Computed values

the PtPdGeSi(010) surface in #11 (5.4-Å-thick slab) was studied in GGA-PBE, where its work function Φ equals 4.63 eV.
A neutral N monovacancy (site 5 of 5) in Hf2Zr4CN5 in #156 (supercell of 36 atoms) was studied in GGA-PBEsol, where its density of states within about 0.4 eV of the Fermi energy equals 0.280 states/eV per atom.
The (0001) surface of α-quartz GeO2 in P3221 (19.0 Å film) was studied in GGA-PBEsol, where its ionization potential (IP) equals 8.35 eV.
ordered Hf0.6Zr0.4S2 in #12 was studied in LDA (remark: doubtful: it includes the strain energy of another functional's geometry), where its formation enthalpy equals -1.68 eV/atom.